DFT results

| compound | space group | system | method | remark | result | experimental value |
|---|---|---|---|---|---|---|
| Li2PdIn | F-43m | -2% uniaxial strain along [111] | GGA-PBEsol | - | electronic DOS g(E_F) 0.377 states/eV per atom; ⟨v_F⟩ 8.715 10⁵ m/s | - |
| TiSSe | P-3m1, No. 164 | - | PBE+D3(BJ) | - | electronic DOS g(E_F) 0.289 states/eV per atom | - |
| WReO₆ | - | ultrathin sheet | GGA-PBE | - | electronic DOS g(E_F) 0.231 states/eV per atom | - |
| MoReS4 | P-6m2 | - | rVV10 | - | electronic DOS g(E_F) 0.897 states/eV per atom | - |
| MnWSb₂ | P-3m1, No. 164 | - | GGA-PBE | doubtful: the k-mesh, or the interpolation on it, may be too coarse | electronic DOS g(E_F) 0.808 states/eV per atom; ⟨v_F⟩ 3.450 10⁵ m/s; spin polarization P close to the Fermi level -2.86 % | - |
| Y₆AlC₂Pb | P4/mmm, No. 123 | -1% biaxial strain in the (001) plane | GGA-PBE | - | electronic DOS g(E_F) 0.302 states/eV per atom | - |
| cubic perovskite SrNbO3 | Pm-3m | +1.2% biaxial strain in the (001) plane | SCAN | doubtful: the k-mesh, or the interpolation on it, may be too coarse | electronic DOS g(E_F) 0.257 states/eV per atom | - |
| TiWAl | P-6m2, No. 187 | - | GGA-PBEsol | - | electronic DOS g(E_F) 0.454 states/eV per atom; ⟨v_F⟩ 5.026 10⁵ m/s; elastic stiffness c11 341.2 GPa; elastic stiffness c12 117.5 GPa; elastic stiffness c13 51.38 GPa; elastic stiffness c33 417.6 GPa | - |
| γ′-Fe₃NiN | - | - | GGA-PBEsol | doubtful | electronic DOS g(E_F) 0.978 states/eV per atom; spin polarization P close to the Fermi level -49.32 % | - |
| tr6-CaGe₂ | - | - | r²SCAN | - | electronic DOS g(E_F) 0.101 states/eV per atom | - |
| HfZrN | Cmmm, No. 65 | -2.4% biaxial strain in the (100) plane, other dimensions held | r2SCAN+rVV10 | - | electronic DOS g(E_F) 0.401 states/eV per atom | - |
| Rb₂MoPAs | Immm, No. 71 | - | GGA-PBE | - | electronic DOS g(E_F) 0.977 states/eV per atom | - |
| TiS₂ | P4₂/nmc, No. 137 | at 4 GPa | LDA | - | electronic DOS g(E_F) 0.042 states/eV per atom | - |
| B1 ScSb | - | on the lattice of ScBi | GGA-PBEsol | - | electronic DOS g(E_F) 0.177 states/eV per atom; ⟨v_F⟩ 6.432 10⁵ m/s | - |
| anti-CdI2-type Ag₂O | - | -1% uniaxial strain along [11-20] | GGA-PBEsol | - | electronic DOS g(E_F) 0.688 states/eV per atom; ⟨v_F⟩ 3.619 10⁵ m/s; strain energy 0.361 meV/atom; σ (uniaxial, tension positive) -0.615 GPa | - |
| TiCo | P4/nmm, No. 129 | - | rSCAN | - | electronic DOS g(E_F) 0.703 states/eV per atom; ⟨v_F⟩ 2.779 10⁵ m/s; spin polarization P close to the Fermi level -34.46 %; maximum site-projected spin moment 1.460 μ_B | - |
| RhPb | P6₃/mmc, No. 194 | - | GGA-PBEsol | - | electronic DOS g(E_F) 0.428 states/eV per atom; ⟨v_F⟩ 6.810 10⁵ m/s | - |
| InGaAsSb | R3m | +2% biaxial strain in the (10-10) plane | optB88-vdW | - | electronic DOS g(E_F) 0.122 states/eV per atom; strain energy 5.763 meV/atom; mean in-plane normal stress in the tension-positive convention 1.496 GPa | - |
| L10 NiFe | P4/mmm | at 15 GPa | GGA-PBE | - | electronic DOS g(E_F) 0.573 states/eV per atom; ⟨v_F⟩ 4.858 10⁵ m/s; spin polarization P close to the Fermi level -14.45 %; maximum site-projected spin moment 2.414 μ_B | Fe0.5Ni0.5 (alloy, Fm-3m) at ambient pressure: ordered moment = 2.6 μB (for Fe, neutron diffraction and magnetometry) |
| Ba₂ZrMnO₆ | P4/mmm, No. 123 | - | BLYP | not the ground state | electronic DOS g(E_F) 0.135 states/eV per atom; spin polarization P close to the Fermi level 99.96 %; maximum site-projected spin moment 2.678 μ_B | - |
| NbZrCN | P4/mmm, No. 123 | at 4 GPa | GGA-PBE | - | electronic DOS g(E_F) 0.341 states/eV per atom; ⟨v_F⟩ 8.092 10⁵ m/s | - |
| TaN | P-62m | - | r2SCAN+rVV10 | - | electronic DOS g(E_F) 0.084 states/eV per atom | - |
| WPb₂ | P6₂22, No. 180 | - | GGA-PBEsol | doubtful | electronic DOS g(E_F) 0.667 states/eV per atom | - |
| VSeTe | P-3m1, No. 164 | - | LDA (VWN) | - | electronic DOS g(E_F) 0.407 states/eV per atom; spin polarization P close to the Fermi level -3.57 %; maximum site-projected spin moment 0.702 μ_B | - |